Computed values

Within DFT (r2SCAN), ScFeNiSi2 in I-4m2 is found to have a ħω_p of 3.03 eV, an RMS Fermi velocity of 2.90 ×10⁵ m/s, a λ × ρ0 of 16.4 ×10⁻¹⁶ Ω m², a lowest plasma frequency ωp of 2.96 eV, an ωp,max of 3.17 eV and a ρλ product along the best axis of 16.4 ×10⁻¹⁶ Ω m².
Within DFT (r2SCAN), Y4PtZn3 in P4/mmm is found to have a ρ × λ (worst axis) of 21.4 ×10⁻¹⁶ Ω m².